Calculated properties

formula	symmetry	system	functional	remark	maximum zone-center phonon frequency (no LO-TO splitting) [cm-1]
BeCd2SeTe2	#44	-	r2SCAN	without LO-TO splitting	434
Ga2AgGe5	#69	-	PBEsol	without LO-TO splitting	149
MoTi5	#123	-	PET-MAD-S 1.6 (machine-learned potential)	without LO-TO splitting	232
Pb3GeSi10	R3m	-	MACE-MPA-0 (machine-learned potential)	without LO-TO splitting	416
CuAuRb2S2	#12	-	HSE06	without LO-TO splitting	394
AlCu2ScO4	#164	-	r2SCAN	without LO-TO splitting	771
GaNiPtSc	#187	-	PET-OMat-S (machine-learned potential)	without LO-TO splitting	252
Li2H6PtO6	P-3	-1.5% biaxial strain in the (0001) plane	HSE06+D3	without LO-TO splitting	3681
VCdAg2Te4	#121	-0.5% uniaxial strain along [001]	r2SCAN	without LO-TO splitting	262
AgCuLa2Cd2P4	#8	-	r2SCAN	without LO-TO splitting	308
Ga5In3Se5S3	#156	+1.5% biaxial strain in the (0001) plane, other dimensions held	rVV10	without LO-TO splitting	283
Mg2SiGeSb4	#82	-	PET-OMat-S (machine-learned potential)	without LO-TO splitting	318